First-principles data

When antifluorite Li2Se (Fm-3m) (+1.5% biaxial strain in the (110) plane) is calculated with r2SCAN, the ΔE vs. the undeformed cell is 1.789 meV atom⁻¹ and the average in-plane normal stress (+ tensile, − compressive) is 1.162 GPa.

We ran SevenNet-0+D3(BJ) (machine-learned potential) on SiO2 (I41/amd) (-2.4% uniaxial deformation along [100], cell otherwise fixed) and found that its ΔE vs. the undeformed cell is 7.466 meV atom⁻¹ and its uniaxial stress (tension positive) is -12.02 GPa.

When ordered Al0.5Ga1.5O3 (R3) (-2% (0001) biaxial strain) is calculated with GFN1-xTB (tight binding), the ΔE vs. the undeformed cell is 8.083 meV atom⁻¹ and the average in-plane normal stress (+ tensile, − compressive) is -6.460 GPa.

When ordered In0.5Ga0.5N (P-4m2) (+1.5% [001] uniaxial strain) is calculated with SevenNet-l3i5 (machine-learned potential), the ΔE vs. the undeformed cell is 1.034 meV atom⁻¹ and the uniaxial stress (tension positive) is 1.633 GPa.

When Lu2CoIn3 (P63/mmc) (+2.4% uniaxial deformation along [0001], cell otherwise fixed) is calculated with MACE-MPA-0 (machine-learned potential), the ΔE vs. the undeformed cell is 5.715 meV atom⁻¹ and the uniaxial stress (tension positive) is 3.457 GPa.

When In2Al2BAs5 (Cm) ((001) plane strained biaxially by -3%, remaining dimensions unchanged) is calculated with PBEsol, the ΔE vs. the undeformed cell is 22.16 meV atom⁻¹ and the average in-plane normal stress (+ tensile, − compressive) is -5.522 GPa.

We ran PBE on rock-salt SnAs (shear strain of +1.2% between the [110] and [001] directions) (remark: doubtful: the k-mesh, or the interpolation on it, may be too coarse) and found that its ΔE vs. the undeformed cell is 0.294 meV atom⁻¹ and its shear stress is 0.346 GPa.

We ran r2SCAN on Pb3ZrTi2O9 (Pmm2) (+1% (010) biaxial strain) and found that its ΔE vs. the undeformed cell is 1.149 meV atom⁻¹ and its average in-plane normal stress (+ tensile, − compressive) is 1.629 GPa.

When WMo3S5Se3 (Cm) ((100) plane strained biaxially by +2.4%, remaining dimensions unchanged) is calculated with MACE-MPA-0+D3(BJ) (machine-learned potential), the ΔE vs. the undeformed cell is 18.21 meV atom⁻¹ and the average in-plane normal stress (+ tensile, − compressive) is 6.062 GPa.

When Ge5C3 (P-43m) (+2% [001] uniaxial strain) is calculated with PBEsol, the ΔE vs. the undeformed cell is 3.334 meV atom⁻¹ and the uniaxial stress (tension positive) is 3.899 GPa.

When BN (F-43m) (-1.5% biaxial strain in the (111) plane) is calculated with CHGNet 0.3.0 (machine-learned potential), the ΔE vs. the undeformed cell is 6.412 meV atom⁻¹ and the average in-plane normal stress (+ tensile, − compressive) is -12.54 GPa.

When a sheet of MoO3 (-1% uniaxial strain in its plane, at right angles to a shortest lattice vector) is calculated with PBE, the ΔE vs. the undeformed cell is 0.636 meV atom⁻¹ and the 2D uniaxial stress σ (positive in tension) is -0.936 N/m.

We ran PBE+D3(BJ) on PbSi4C7 (P-6) (+1.5% uniaxial strain along [1-100]) and found that its ΔE vs. the undeformed cell is 4.229 meV atom⁻¹ and its uniaxial stress (tension positive) is 6.750 GPa.

When ZnCdHg2S2Te2 (P3m1) (-1% (0001) biaxial strain) is calculated with PET-OMat-S (machine-learned potential), the ΔE vs. the undeformed cell is 1.398 meV atom⁻¹ and the average in-plane normal stress (+ tensile, − compressive) is -0.751 GPa.

When BIBO (BiB3O6) (-2.4% [001] uniaxial strain) is calculated with r2SCAN, the ΔE vs. the undeformed cell is 2.825 meV atom⁻¹ and the uniaxial stress (tension positive) is -3.361 GPa.

When CoNiSi4 (R-3m) (+3% biaxial strain in the (0001) plane, other dimensions held) is calculated with CHGNet 0.3.0 (machine-learned potential), the ΔE vs. the undeformed cell is 21.86 meV atom⁻¹ and the average in-plane normal stress (+ tensile, − compressive) is 7.625 GPa.

We ran SevenNet-0 (machine-learned potential) on Mg5ZnO6 (C2/m) (+1% biaxial strain in the (001) plane) and found that its ΔE vs. the undeformed cell is 1.809 meV atom⁻¹ and its average in-plane normal stress (+ tensile, − compressive) is 2.952 GPa.

When PbSnSeTe (P4/mmm) (-2% biaxial strain in the (001) plane) is calculated with PET-OMat-S (machine-learned potential), the ΔE vs. the undeformed cell is 9.686 meV atom⁻¹ and the average in-plane normal stress (+ tensile, − compressive) is -2.582 GPa.

When Mo4IrPt2Ag (Pmm2) ((001) plane strained biaxially by +1.5%, remaining dimensions unchanged) is calculated with MACE-MPA-0 (machine-learned potential), the ΔE vs. the undeformed cell is 13.04 meV atom⁻¹ and the average in-plane normal stress (+ tensile, − compressive) is 8.548 GPa.

We ran SevenNet-l3i5 (machine-learned potential) on ordered Cd0.5Zn0.5Se (R3m) ((0001) plane strained biaxially by +4.5%, remaining dimensions unchanged) and found that its ΔE vs. the undeformed cell is 34.45 meV atom⁻¹ and its average in-plane normal stress (+ tensile, − compressive) is 4.176 GPa.

When Ruddlesden-Popper Ba2SnO4 (I4/mmm) (-1.2% biaxial strain in the (001) plane) is calculated with PBE, the ΔE vs. the undeformed cell is 2.943 meV atom⁻¹ and the average in-plane normal stress (+ tensile, − compressive) is -2.242 GPa.

When WMo3S8 (Cm) (+1% uniaxial strain along [010]) is calculated with vdW-DF-cx, the ΔE vs. the undeformed cell is 1.163 meV atom⁻¹ and the uniaxial stress (tension positive) is 2.096 GPa.

We ran SevenNet-0 (machine-learned potential) on Ir2PtNiSi4 (Pm) (+2.4% (100) biaxial strain) and found that its ΔE vs. the undeformed cell is 10.93 meV atom⁻¹ and its average in-plane normal stress (+ tensile, − compressive) is 5.040 GPa.

We ran GFN1-xTB (tight binding) on GeSi7 (Amm2) (+0.5% biaxial strain in the (100) plane) and found that its ΔE vs. the undeformed cell is 0.571 meV atom⁻¹ and its average in-plane normal stress (+ tensile, − compressive) is 0.813 GPa.